Calculated properties

Compound  Space group  Functional  Calculated electronic band gap [eV]
SnHg2GeAs4  I-4  HSE06  0.00